Calculated properties

formula & space group & system & functional & remark & volume change at 30% tensile strain [%] & volume change at 32.5% tensile strain [%] & volume change at 35% tensile strain [%] & volume change at 37.5% tensile strain [%] & volume change at 40% tensile strain [%] & volume change at 42.5% tensile strain [%] \\
\hline
Ni & Fm$\bar{3}$m & in tension along [100], other stresses relaxed & DFT (PBEsol) & past the first instability in PBEsol & 15.1 & 16.7 & 18.4 & 20.1 & 21.9 & 23.6 \\